First-principles data

## excess In atom in non-crystalline Ti35Al15N50, relaxed from the largest voids, mean over sites
RPBE on r2SCAN geometries results
remark: the same calculation in r2SCAN missed its lab check; a learned potential made the glass; other atoms move most in some hops; single hops understate the barrier to diffusion
minimum migration energy for one hop: 1.31 eV
E_sol(TS) of the lowest-barrier hop, ref. bulk In: 3.84 eV

## excess Ta atom in non-crystalline W50Si20N30, relaxed from the largest voids, mean over sites
DFT-r2SCAN results
remark: this method missed its lab check; a learned potential made the glass; other atoms move most in some hops; a lower path may be missing; some hops don't start from their lowest state; single hops understate the barrier to diffusion
minimum migration energy for one hop: 2.67 eV

## excess Ge atom in non-crystalline Ni50Zr50, relaxed from the largest voids, mean over sites
DFT-r2SCAN results
remark: this method missed its lab check; a learned potential made the glass; other atoms move most in some hops; single hops understate the barrier to diffusion
minimum migration energy for one hop: 0.86 eV

## an extra P atom in amorphous Ta50Si20N30, relaxed from the largest voids, mean over sites
PBEsol on r2SCAN geometries results
remark: the same calculation in r2SCAN missed its lab check; a learned potential made the glass; the glass settled further at some sites; single hops understate the barrier to diffusion
minimum migration energy for one hop: 1.43 eV
E_sol(TS) of the lowest-barrier hop, ref. bulk P: 1.24 eV

## excess Pt atom in non-crystalline Ru46W28N26, relaxed from the largest voids, mean over sites
DFT-r2SCAN results
remark: this method missed its lab check; a learned potential made the glass; single hops understate the barrier to diffusion
minimum migration energy for one hop: 1.16 eV

## excess Bi atom in non-crystalline Mo2C, relaxed from the largest voids, mean over sites
PBEsol on r2SCAN geometries results
remark: the same calculation in r2SCAN missed its lab check; a learned potential made the glass; other atoms move most in some hops; single hops understate the barrier to diffusion
minimum migration energy for one hop: 2.17 eV
E_sol(TS) of the lowest-barrier hop, ref. bulk Bi: 5.22 eV

## excess Li atom in non-crystalline W64B20N16, relaxed from the largest voids, mean over sites
PBEsol on r2SCAN geometries results
remark: the same calculation in r2SCAN missed its lab check; a learned potential made the glass; the glass settled further at some sites; single hops understate the barrier to diffusion
minimum migration energy for one hop: 2.22 eV
E_sol(TS) of the lowest-barrier hop, ref. bulk Li: 1.81 eV

## excess Ge atom in non-crystalline W64B20N16, relaxed from the largest voids, mean over sites
PBEsol on r2SCAN geometries results
remark: the same calculation in r2SCAN missed its lab check; a learned potential made the glass; a lower path may be missing; the glass settled further at some sites; single hops understate the barrier to diffusion
minimum migration energy for one hop: 1.81 eV
E_sol(TS) of the lowest-barrier hop, ref. bulk Ge: 2.42 eV

## excess Ge atom in non-crystalline Ti35Al15N50, relaxed from the largest voids, mean over sites
PBEsol on r2SCAN geometries results
remark: the same calculation in r2SCAN missed its lab check; a learned potential made the glass; single hops understate the barrier to diffusion
minimum migration energy for one hop: 1.57 eV
E_sol(TS) of the lowest-barrier hop, ref. bulk Ge: 2.77 eV

## excess Y atom in non-crystalline Ta4N, relaxed from the largest voids, mean over sites
RPBE on r2SCAN geometries results
remark: the same calculation in r2SCAN missed its lab check; a learned potential made the glass; single hops understate the barrier to diffusion
minimum migration energy for one hop: 2.62 eV
E_sol(TS) of the lowest-barrier hop, ref. bulk Y: 3.92 eV

## excess Mo atom in non-crystalline W2N, relaxed from the largest voids, mean over sites
DFT-r2SCAN results
remark: this method missed its lab check; a learned potential made the glass; some hops end in hardly any well; single hops understate the barrier to diffusion
minimum migration energy for one hop: 1.17 eV

## excess La atom in non-crystalline Ta50N32O18, relaxed from the largest voids, mean over sites
DFT-r2SCAN results
remark: this method missed its lab check; a learned potential made the glass; some hops end in hardly any well; the glass settled further at some sites; other atoms move most in some hops; single hops understate the barrier to diffusion
minimum migration energy for one hop: 2.96 eV
E_sol(TS) of the lowest-barrier hop, ref. bulk La: 0.61 eV